First-principles data

formula; symmetry; system; functional; remark; result
In2Al3P2As3; R3m; -; optB86b-vdW; -; electron effective mass m* 0.09 m_0
BiSb3Se3Te3; R3m; -1.5% biaxial strain in the (001) plane; rev-vdW-DF2; -; "elastic strain energy 3.551 meV per atom; average in-plane stress (σ_xx + σ_yy)/2 (tensile > 0) -1.194 GPa"
PbVO2Se; No. 123; on the lattice of PbZrO2Se; DFT (PBEsol); -; magnetization M 0.2 μB/atom
SnO; -; nanosheet, +1% uniaxial strain along a shortest lattice vector; DFT (r2SCAN); -; "average nearest-neighbor distance 2.220 angstrom; thickness t measured between outermost atomic centres 2.354 angstrom; minimum first-shell coordination distance d_min of Sn 2.220 angstrom; maximum first-shell bond length around tin 2.231 angstrom; in-plane strain perpendicular to the loading direction -0.990 %"
ZrSSe; -; nanosheet; DFT (LDA); doubtful; ionization potential (IP) 6.0 eV
RuCoNiSi6; P3m1; +0.75% biaxial strain in the (0001) plane; DFT (LDA); doubtful; "elastic strain energy 1.310 meV per atom; average in-plane stress (σ_xx + σ_yy)/2 (tensile > 0) 2.422 GPa"
Ba2ZrTiO6; No. 99; -; DFT (PBE); -; mean atomic volume 14 Å³ per atom
LiYTe2; No. 160; -; DFT (PBE); -; bulk modulus K 18 GPa